DFT results

Al2CoRh (Fm-3m), ruthenium substituting for cobalt (Ru_{Co}), sublattice concentration 1/8 | HSE06 hybrid DFT (remark: doubtful) | substitutional energy -1.52 eV
wurtzite-stannite CdCu2SiS4, tantalum substituting for copper (Ta_{Cu}), sublattice concentration 1/8 | DFT (PBEsol) | substitutional energy 3.56 eV
AlTa4Ge (P4/mcc), titanium substituting for tantalum (Ti_{Ta}), sublattice concentration 1/16 | r²SCAN+SOC (remark: doubtful: it includes the strain energy of another functional's geometry) | substitutional energy -0.28 eV
SrRh6Sb3As (P-6m2), Ni substituting for Rh (11-fold site), 1 in 18 | DFT-LDA (remark: doubtful: it includes the strain energy of another functional's geometry) | substitutional energy 0.66 eV
ZnLiRbO2 (C2/m), indium substituting for zinc (In_{Zn}), sublattice concentration 1/6 | r²SCAN+D4 | substitutional energy 1.64 eV
ScIn2AlO6 (C2/m), As substituting for O (3-fold site), 1 in 24 | DFT (PBEsol) | substitutional energy 6.13 eV
ordered Sn0.1875Ge0.4375Si0.375 (Cm), aluminum substituting for germanium (Al_{Ge}) (site 2 of 7), sublattice concentration 1/14 | HSE06 hybrid DFT | substitutional energy 0.47 eV
GaCu2Hf2 (P4/mbm), lithium substituting for gallium (Li_{Ga}), sublattice concentration 1/6 | DFT (PBEsol) | substitutional energy 1.74 eV
Ti3Si5C8 (Cm), Ge substituting for Si (site 5 of 5), 1 in 10 | WC (remark: doubtful: it includes the strain energy of another functional's geometry) | substitutional energy 1.34 eV
As2SSe2 (C2/m), Si substituting for As (6-fold site), 1 in 12 | r²SCAN+D4 | substitutional energy -0.37 eV
Ga2La5 (C2/c), silicon substituting for gallium (Si_{Ga}), sublattice concentration 1/8 | HSE06 hybrid DFT | substitutional energy -0.24 eV
WTa6Ti (Pm-3), zirconium substituting for tungsten (Zr_{W}), sublattice concentration 1/4 | r²SCAN+SOC | substitutional energy 0.65 eV
rhombohedral GaLaO3 (R-3c), antimony substituting for gallium (Sb_{Ga}), sublattice concentration 1/6 | PET-OMat-S (machine-learned potential) | substitutional energy 3.18 eV
Cd2In3AlO8 (R-3m), Sn substituting for In, 1 in 6 | r2SCAN meta-GGA | substitutional energy 0.65 eV
NbAg3S4 (P-43m), cadmium substituting for silver (Cd_{Ag}), sublattice concentration 1/12 | HSE06 hybrid DFT | substitutional energy 0.47 eV
famatinite Cu3SbS4 (I-42m), hafnium substituting for antimony (Hf_{Sb}), sublattice concentration 1/4 | MACE-MPA-0 (machine-learned potential) | substitutional energy -3.68 eV
fergusonite NbLuO4, platinum substituting for lutetium (Pt_{Lu}), sublattice concentration 1/4 | r2SCAN meta-GGA | substitutional energy 11.30 eV
Mo3V8Ti (P3m1), lead substituting for molybdenum (Pb_{Mo}) (next to 3 Mo, 1 Ti and 12 V), sublattice concentration 1/9 | SevenNet-l3i5 (machine-learned potential) | substitutional energy 1.23 eV
ordered Ga0.25Al0.75As (I-42m), zinc substituting for aluminum (Zn_{Al}) (site 1 of 2), sublattice concentration 1/15 | DFT (PBEsol) (remark: doubtful) | substitutional energy 1.11 eV
Ni2Pt4GeSi2 (Pm), antimony substituting for silicon (Sb_{Si}) (site 2 of 2), sublattice concentration 1/8 | r2SCAN meta-GGA | substitutional energy 1.91 eV
V2TaTiGe2 (P4mm), zirconium substituting for tantalum (Zr_{Ta}), sublattice concentration 1/4 | MS-B86bl (remark: doubtful: it includes the strain energy of another functional's geometry) | substitutional energy -0.83 eV
Th3P4-type Hf3N4, rhodium substituting for hafnium (Rh_{Hf}), sublattice concentration 1/12 | HSE06 hybrid DFT | substitutional energy 7.14 eV
NbV2 (Fd-3m), W substituting for Nb, 1 in 8 | HSE06 hybrid DFT (remark: doubtful: it includes the strain energy of another functional's geometry) | substitutional energy -0.30 eV
AuBa2O2Cl (R-3m), selenium substituting for chlorine (Se_{Cl}), sublattice concentration 1/7 | HSE06 hybrid DFT (remark: doubtful: it includes the strain energy of another functional's geometry) | substitutional energy 3.28 eV
CuPdLaCa (F-43m), barium substituting for lanthanum (Ba_{La}), sublattice concentration 1/8 | MACE-MPA-0 (machine-learned potential) | substitutional energy 0.66 eV
RhSi3As2 (P1), nickel substituting for rhodium (Ni_{Rh}) (site 1 of 2), sublattice concentration 1/6 | HSE06 hybrid DFT (remark: doubtful: it includes the strain energy of another functional's geometry) | substitutional energy 1.95 eV
NiRb2As2 (C2/c), gold substituting for nickel (Au_{Ni}), sublattice concentration 1/6 | r2SCAN meta-GGA | substitutional energy 0.59 eV
WGe2 (I4/mmm), arsenic substituting for germanium (As_{Ge}), sublattice concentration 1/18 | r²SCAN+SOC (remark: doubtful: it includes the strain energy of another functional's geometry) | substitutional energy 0.29 eV
Zr2N2Se (P63/mmc), silicon substituting for nitrogen (Si_{N}), sublattice concentration 1/16 | r²SCAN+D3(BJ)-ATM | substitutional energy 6.81 eV
SnZnCu2Se4 (I-42m), vanadium substituting for copper, sublattice concentration 1/8 | PET-OMat-S (machine-learned potential) | substitutional energy 0.52 eV
ordered SnS1.2Se0.8 (Cm), gallium substituting for tin (Ga_{Sn}) (next to 6 S), sublattice concentration 1/10 | r²SCAN+D3(BJ) | substitutional energy 0.88 eV
D019 InTi3, silicon substituting for indium (Si_{In}), sublattice concentration 1/6 | MACE-MPA-0 (machine-learned potential) | substitutional energy -1.11 eV